Simulation summary

We ran HSE on Rb2PdF5 (space group #123) (at 5 GPa) and found that its calculated band-gap energy is 0.00 eV.
We ran TASK on KSrI3 (space group #63) (at 4 GPa) and found that its calculated band-gap energy is 5.11 eV.
We ran HSE on ZrSc3In2Al2 (space group #107) and found that its calculated band-gap energy is 0.00 eV.
When Cs4ZnP2 (space group R-3m) (-1.6% biaxial strain in the (0001) plane) is calculated with HISS+SOC, the calculated band-gap energy is 1.79 eV.
When 2H-WSe2 (space group P63/mmc) (+2.25% biaxial strain in the (0001) plane) is calculated with GFN1-xTB (tight binding), the calculated band-gap energy is 1.34 eV. In the lab, unstrained WSe2 (P63/mmc) shows a band gap of 1.2 eV (indirect).
When Sr2PbO4-type cadmium stannate is calculated with DD-r2SCANH, the calculated band-gap energy is 2.86 eV.
We ran DD-PBE0 on GaAl4P5 (space group #82) (on the lattice of GaAl4As5) and found that its calculated band-gap energy is 2.46 eV.
When fluorite-type nickel disilicide (+1.2% biaxial strain in the (111) plane) is calculated with HSE, the calculated band-gap energy is 0.00 eV.
We ran HSE on Cd2STe (space group I-42d) and found that its calculated band-gap energy is 1.58 eV.
When Fe2Ni2Ga (space group #166) is calculated with r²SCAN, the calculated band-gap energy is 0.00 eV.
When Cs2Al2P2S (space group #12) is calculated with B1WC, the calculated band-gap energy is 2.67 eV.
When ZrNi2Cu (space group #119) is calculated with r²SCAN, the calculated band-gap energy is 0.00 eV.